[r2SCAN] SrAu2Al (R-3m), fixed SrPt2Al cell: phonon-induced electrical resistivity parallel to the basal plane at room temperature = 7.992 uOhm cm, phonon-limited electrical resistivity ρc at room temperature = 73.18 uOhm cm, λep = 0.423, mean free path of electrons at room temperature = 10.02 nm
[PBEsol] LuZr4 (I4/m), fixed ScZr4 cell: phonon-induced electrical resistivity parallel to the basal plane at room temperature = 50.05 uOhm cm, phonon-limited electrical resistivity ρc at room temperature = 51.32 uOhm cm, λep = 1.115, mean free path of electrons at room temperature = 1.773 nm
[r2SCAN] BaNaMg2In2 (P-3m1): phonon-induced electrical resistivity parallel to the basal plane at room temperature = 35.32 uOhm cm, phonon-limited electrical resistivity ρc at room temperature = 111.0 uOhm cm, λep = 0.539, mean free path of electrons at room temperature = 4.807 nm
[r2SCAN] WMoSi4 (P4/nmm): phonon-induced electrical resistivity parallel to the basal plane at room temperature = 15.66 uOhm cm, phonon-limited electrical resistivity ρc at room temperature = 10.98 uOhm cm, λep = 0.087, mean free path of electrons at room temperature = 42.07 nm
[r2SCAN] Y3Au2CuAl3 (P-62m): phonon-induced electrical resistivity parallel to the basal plane at room temperature = 42.59 uOhm cm, phonon-limited electrical resistivity ρc at room temperature = 14.46 uOhm cm, λep = 0.283, mean free path of electrons at room temperature = 8.086 nm
[r2SCAN] NbVSi (P4/nmm): phonon-induced electrical resistivity parallel to the basal plane at room temperature = 21.75 uOhm cm, phonon-limited electrical resistivity ρc at room temperature = 21.70 uOhm cm, λep = 0.347, mean free path of electrons at room temperature = 6.372 nm
[r2SCAN] NbW3CN3 (P-6m2): phonon-induced electrical resistivity parallel to the basal plane at room temperature = 24.84 uOhm cm, phonon-limited electrical resistivity ρc at room temperature = 19.07 uOhm cm, λep = 0.523, mean free path of electrons at room temperature = 6.656 nm
[r2SCAN] HfZrTiN2 (R3m): phonon-induced electrical resistivity parallel to the basal plane at room temperature = 50.38 uOhm cm, phonon-limited electrical resistivity ρc at room temperature = 26.41 uOhm cm, λep = 0.373, mean free path of electrons at room temperature = 5.445 nm
[PBEsol] YAgGe (P63mc) (remark: doubtful): phonon-induced electrical resistivity parallel to the basal plane at room temperature = 32.02 uOhm cm, phonon-limited electrical resistivity ρc at room temperature = 90.12 uOhm cm, λep = 0.102, mean free path of electrons at room temperature = 22.94 nm
[r2SCAN] Y2HfN3 (I4/mmm): phonon-induced electrical resistivity parallel to the basal plane at room temperature = 18.44 uOhm cm, phonon-limited electrical resistivity ρc at room temperature = 16.85 uOhm cm, λep = 0.439, mean free path of electrons at room temperature = 9.512 nm
[r2SCAN] MoPt4 (I4/m): phonon-induced electrical resistivity parallel to the basal plane at room temperature = 27.43 uOhm cm, phonon-limited electrical resistivity ρc at room temperature = 27.69 uOhm cm, λep = 0.357, mean free path of electrons at room temperature = 4.922 nm
[r2SCAN] Sc2O (P63mc) (remark: doubtful): phonon-induced electrical resistivity parallel to the basal plane at room temperature = 118.7 uOhm cm, phonon-limited electrical resistivity ρc at room temperature = 150.6 uOhm cm, λep = 0.979, mean free path of electrons at room temperature = 1.257 nm
[r2SCAN] ScCu5 (P6/mmm): phonon-induced electrical resistivity parallel to the basal plane at room temperature = 18.55 uOhm cm, phonon-limited electrical resistivity ρc at room temperature = 7.781 uOhm cm, λep = 0.361, mean free path of electrons at room temperature = 7.821 nm
[PBEsol] vanadium monophosphide (VP) (P63/mmc), wurtzite starting geometry: phonon-induced electrical resistivity parallel to the basal plane at room temperature = 76.06 uOhm cm, mean free path of electrons at room temperature = 5.070 nm
[PBEsol] AlB2-type hafnium diboride (P6/mmm) (remark: doubtful): phonon-induced electrical resistivity parallel to the basal plane at room temperature = 4.431 uOhm cm, phonon-limited electrical resistivity ρc at room temperature = 5.504 uOhm cm, λep = 0.122; vs experiment: resistivity = 10 μΩ cm, resistivity = 11 μΩ cm
[r2SCAN] HfTiCN (R3m): phonon-induced electrical resistivity parallel to the basal plane at room temperature = 14.87 uOhm cm, phonon-limited electrical resistivity ρc at room temperature = 14.22 uOhm cm, λep = 0.489, mean free path of electrons at room temperature = 6.928 nm
[PBEsol] LaOs2Si2 (I4/mmm): phonon-induced electrical resistivity parallel to the basal plane at room temperature = 24.69 uOhm cm, phonon-limited electrical resistivity ρc at room temperature = 10.71 uOhm cm, λep = 0.290, mean free path of electrons at room temperature = 8.576 nm
[r2SCAN] fcc calcium metal, +1.5% uniaxial deformation along [111]: phonon-induced electrical resistivity parallel to the basal plane at room temperature = 5.792 uOhm cm, phonon-limited electrical resistivity ρc at room temperature = 6.074 uOhm cm, λep = 0.128, mean free path of electrons at room temperature = 23.32 nm; vs experiment: unstrained Ca (Fm-3m): resistivity = 3.6 μΩ cm (273 K), resistivity = 3.42 μΩ cm (298 K)
[PBEsol] ZrCuAl (P63/mmc), fixed TiCuAl cell: phonon-induced electrical resistivity parallel to the basal plane at room temperature = 94.85 uOhm cm, phonon-limited electrical resistivity ρc at room temperature = 15.65 uOhm cm, λep = 0.875, mean free path of electrons at room temperature = 2.469 nm
[PBEsol] TiHfAu (P-3m1) (remark: doubtful): phonon-induced electrical resistivity parallel to the basal plane at room temperature = 107.4 uOhm cm, phonon-limited electrical resistivity ρc at room temperature = 88.59 uOhm cm, λep = 0.982, mean free path of electrons at room temperature = 1.393 nm
[PBEsol] Rh3Zn (P4/mmm): phonon-induced electrical resistivity parallel to the basal plane at room temperature = 9.189 uOhm cm, phonon-limited electrical resistivity ρc at room temperature = 14.99 uOhm cm, λep = 0.294, mean free path of electrons at room temperature = 7.492 nm
[r2SCAN] ordered Ba0.5Sr0.5CuGa (P-3m1): phonon-induced electrical resistivity parallel to the basal plane at room temperature = 31.51 uOhm cm, phonon-limited electrical resistivity ρc at room temperature = 79.12 uOhm cm, λep = 0.664, mean free path of electrons at room temperature = 3.674 nm
[r2SCAN] V2CuC (R-3m): phonon-induced electrical resistivity parallel to the basal plane at room temperature = 41.50 uOhm cm, phonon-limited electrical resistivity ρc at room temperature = 44.77 uOhm cm, λep = 0.673, mean free path of electrons at room temperature = 2.486 nm
[r2SCAN] HfPdNi2Ge2 (P4mm), +1% biaxial strain in the (001) plane: phonon-induced electrical resistivity parallel to the basal plane at room temperature = 57.26 uOhm cm, phonon-limited electrical resistivity ρc at room temperature = 104.1 uOhm cm, λep = 0.898, mean free path of electrons at room temperature = 1.951 nm
[r2SCAN] Ta3W5 (I-4m2): phonon-induced electrical resistivity parallel to the basal plane at room temperature = 4.397 uOhm cm, phonon-limited electrical resistivity ρc at room temperature = 5.468 uOhm cm, λep = 0.189, mean free path of electrons at room temperature = 21.83 nm
[r2SCAN] MoRh5 (P-62m): phonon-induced electrical resistivity parallel to the basal plane at room temperature = 20.47 uOhm cm, phonon-limited electrical resistivity ρc at room temperature = 12.68 uOhm cm, λep = 0.393, mean free path of electrons at room temperature = 5.286 nm
[r2SCAN] Pt4GaSn (P4/mmm): phonon-induced electrical resistivity parallel to the basal plane at room temperature = 5.040 uOhm cm, phonon-limited electrical resistivity ρc at room temperature = 4.832 uOhm cm, λep = 0.258, mean free path of electrons at room temperature = 20.13 nm
[r2SCAN] WTaMoRu (P4mm): phonon-induced electrical resistivity parallel to the basal plane at room temperature = 40.38 uOhm cm, phonon-limited electrical resistivity ρc at room temperature = 54.67 uOhm cm, λep = 0.631, mean free path of electrons at room temperature = 4.392 nm
[PBEsol] Pt3In (P63/mmc): phonon-induced electrical resistivity parallel to the basal plane at room temperature = 43.52 uOhm cm, phonon-limited electrical resistivity ρc at room temperature = 20.13 uOhm cm, λep = 0.410, mean free path of electrons at room temperature = 4.530 nm
[PBEsol] Y2LaCu (P4mm) (remark: doubtful): phonon-induced electrical resistivity parallel to the basal plane at room temperature = 72.88 uOhm cm, phonon-limited electrical resistivity ρc at room temperature = 144.2 uOhm cm, λep = 1.037, mean free path of electrons at room temperature = 1.490 nm
[PBEsol] Ta4Nb5 (P-3m1), fixed Ta4W5 cell: phonon-induced electrical resistivity parallel to the basal plane at room temperature = 14.77 uOhm cm, phonon-limited electrical resistivity ρc at room temperature = 15.37 uOhm cm, λep = 0.997, mean free path of electrons at room temperature = 3.337 nm
[r2SCAN] PdNiCu4 (P4/mmm): phonon-induced electrical resistivity parallel to the basal plane at room temperature = 2.660 uOhm cm, phonon-limited electrical resistivity ρc at room temperature = 2.766 uOhm cm, mean free path of electrons at room temperature = 34.18 nm